Calculations on Hf2Ta3NbC6 (#10) with r²SCAN+rVV10 yield a density of states within about 0.4 eV of the Fermi energy of 0.281 states/eV per atom. With DFT (PBE), we obtain for an oxygen-on-nitrogen substitution (site 2 of 4) in Hf6NbN7 (#166) (4.76% O doping) (remark: doubtful: the average over energy may be far from the value at the Fermi level itself, and can even change the other way) a density of states within about 0.4 eV of the Fermi energy of 0.312 states/eV per atom. Calculations on FeCoB2 (#119) with PW91 yield a density of states within about 0.4 eV of the Fermi energy of 0.621 states/eV per atom, a near-E_F spin polarization of -35.89 % and a largest on-site spin moment of 1.425 Bohr magnetons. With DFT-LDA, we obtain for WRuN (#129) a density of states within about 0.4 eV of the Fermi energy of 0.688 states/eV per atom.